Computed values

According to r2SCAN, Na3Mg(CO3)2Cl (Fd-3) (remark: without LO-TO splitting) has a maximum zone-center phonon frequency (no LO-TO splitting) of 1566 cm⁻¹.
At the r2SCAN level, chalcopyrite magnesium germanium diphosphide (T = 600 K) shows a frequency at 50% cumulative lattice thermal conductivity of 62 cm⁻¹ and a frequency at 90% cumulative lattice thermal conductivity of 148 cm⁻¹.
According to HSE06 + spin-orbit coupling, InGeTe3 (P-31m, #162) has a σa/τ (undoped, 600 K) of 0.0028 ×10¹⁸ per Ω m s, a σa/τ (undoped, 900 K) of 0.071 ×10¹⁸ per Ω m s, a σcc/τ at zero doping and T = 600 K of 0.0019 ×10¹⁸ per Ω m s and a σcc/τ at zero doping and T = 900 K of 0.061 ×10¹⁸ per Ω m s.
At the r2SCAN+rVV10 level, Ag3VSe3S (R3m, #160) (T = 300 K) shows a lattice thermal conductivity (κl) along [100] of 1.0 W/m·K, a b-axis lattice thermal conductivity of 1.0 W/m·K and a lattice thermal conductivity along [001] of 1.4 W/m·K.
According to r2SCAN, zinc blende beryllium monosulfide (F-43m, #216) (remark: signs depend on the cell's orientation) has a linear electrooptic coefficient r41 (electronic only) of -0.44 pm/V.
At the r2SCAN+rVV10 level, K3AuSe2 (R-3c) (at 300 K) shows a cubic-to-harmonic force ratio in percent at classical thermal displacements of 28, a four-phonon scattering as a percentage of all scattering of heat-carrying phonons of 9 and a percentage contribution of tunneling to thermal conductivity of 9.
At the r2SCAN + spin-orbit coupling level, mobile holes (h⁺) in ordered HgGe0.5Si0.5P2 (I-4, #82) (remark: The undoped crystal's own electrons and holes change the coefficient by 10 μV/K or more up to 10¹⁸ per cm³ at 900 K, and the second set's often at heavier doping and lower temperature too. Those values hang on the gap, and on giving electrons and holes the same relaxation time. r2SCAN usually makes a gap too narrow. HSE06 gives these bands a gap of 1.43 eV) shows a Seebeck coefficient at 600 K and a carrier concentration of 1e+18 cm⁻³ of 578 uV/K, a Seebeck coefficient at 600 K and a carrier concentration of 1e+19 cm⁻³ of 386 uV/K, a Seebeck coefficient at 600 K and a carrier concentration of 1e+20 cm⁻³ of 221 uV/K and a Seebeck coefficient at 600 K and a carrier concentration of 1e+21 cm⁻³ of 101 uV/K.
According to r2SCAN, SrBi2O6 (P-31m, #162) has an electron Fröhlich parameter αe of 1.71, an electron-polaron binding energy Eb of 89 meV, a m*_pol (electron) of 0.57 mₑ, a Fröhlich electron-phonon coupling parameter for holes of 5.52 and an effective longitudinal optical phonon frequency of 51 meV.
At the HSE06 + spin-orbit coupling level, conduction electrons in strontium metaphosphate (P2_1/c, #14) shows a Seebeck coefficient at 600 K and a carrier concentration of 1e+18 cm⁻³ of -496 uV/K, a Seebeck coefficient at 600 K and a carrier concentration of 1e+19 cm⁻³ of -300 uV/K and a Seebeck coefficient at 600 K and a carrier concentration of 1e+20 cm⁻³ of -128 uV/K.
According to r2SCAN, Na2Pd3O4 (Immm) (at 600 K) has a frequency at which the normalised accumulated lattice thermal conductivity for 100 nm crystallites reaches 50% of 106 cm⁻¹ and a frequency at which the normalised accumulated lattice thermal conductivity for 100 nm crystallites reaches 90% of 202 cm⁻¹.
According to r2SCAN, Hf2N2S (P63/mmc) has a Hf RMS displacement per axis at 298 K of 0.056 Å, a N RMS displacement per axis at 298 K of 0.065 Å and a S RMS displacement per axis at 298 K of 0.068 Å.
According to r2SCAN, the Zr 3d core level of orthorhombic CaZrO3 (Pnma) (reference: zirconium, in space group 194) has a VBM-referenced binding energy (BE) of 178.88 eV, a binding energy shift ΔEB of 0.08 eV, an initial-state contribution to the binding energy shift of -2.13 eV and a final-state contribution to the core-level shift of 2.22 eV.
At the r2SCAN + spin-orbit coupling level, mobile holes (h⁺) in rock salt lead monoselenide (remark: The undoped crystal's own electrons and holes change the coefficient by 10 μV/K or more up to 10¹⁸ per cm³ at 300 K, up to 10¹⁹ at 600 K and up to 10²⁰ at 900 K, and the second set's often at heavier doping and lower temperature too. Those values hang on the gap, and on giving electrons and holes the same relaxation time. r2SCAN usually makes a gap too narrow. HSE06 gives these bands a gap of 0.14 eV) shows a Seebeck coefficient at 600 K and a carrier concentration of 1e+18 cm⁻³ of 28 uV/K, a Seebeck coefficient at 600 K and a carrier concentration of 1e+19 cm⁻³ of 173 uV/K, a Seebeck coefficient at 600 K and a carrier concentration of 1e+20 cm⁻³ of 139 uV/K and a Seebeck coefficient at 600 K and a carrier concentration of 1e+21 cm⁻³ of 97 uV/K.
According to PBEsol + spin-orbit coupling, W3Mo (P2/m) has a phonon energy at 50% accumulation of the 77 K electrical resistivity of 20 meV.
At the r2SCAN + spin-orbit coupling level, mobile holes (h⁺) in WMo2Te6 (P3m1, #156) (remark: The undoped crystal's own electrons and holes change the coefficient by 10 μV/K or more up to 10¹⁸ per cm³ at 600 K and up to 10¹⁹ at 900 K, and the second set's often at heavier doping and lower temperature too. Those values hang on the gap, and on giving electrons and holes the same relaxation time. r2SCAN usually makes a gap too narrow. HSE06 gives these bands a gap of 0.87 eV) shows a Seebeck coefficient at 300 K and a carrier concentration of 1e+18 cm⁻³ of 404 uV/K, a Seebeck coefficient at 300 K and a carrier concentration of 1e+19 cm⁻³ of 207 uV/K, a Seebeck coefficient at 300 K and a carrier concentration of 1e+20 cm⁻³ of 45 uV/K and a Seebeck coefficient at 300 K and a carrier concentration of 1e+21 cm⁻³ of 49 uV/K.
At the r2SCAN + spin-orbit coupling level, conduction electrons in CoAuSe2 (R-3m, #166) (remark: The undoped crystal's own electrons and holes change the coefficient by 10 μV/K or more up to 10²⁰ per cm³ at 300 K, up to 10²⁰ at 600 K and up to 10²¹ at 900 K, and the second set's often at heavier doping and lower temperature too. Those values hang on the overlap, and on giving electrons and holes the same relaxation time. r2SCAN can close a real gap. HSE06 gives these bands a gap of 0.36 eV) shows a (S²σ/τ)_max at T = 300 K of 14 ×10¹⁰ W/(m K² s), a (S²σ/τ)_max at T = 600 K of 50 ×10¹⁰ W/(m K² s) and a (S²σ/τ)_max at T = 900 K of 88 ×10¹⁰ W/(m K² s).